| Formula | Space group | Method | Bulk modulus K [GPa] |
|---|---|---|---|
| Ag₂GeTe₃ | Imm2 | r2SCAN+rVV10 | 47 |
| Sr3Ni2In3 | C2/m | r²SCAN | 39 |
| tantalum carbide (Ta₅C₄) | C2/m | r²SCAN | 286 |
| FePd₆Bi intermetallic | Fm3̄m | r²SCAN | 163 |
| Ni5Si2 | P4/mmm | r²SCAN | 215 |
| rubidium hafnium nitride (RbHf₂N₃) | I4/mmm | r²SCAN | 159 |
| TiTa₄W₃ intermetallic | R3m | r²SCAN | 227 |
| Cu₂Ge₃O₈ | C2/m | r²SCAN | 164 |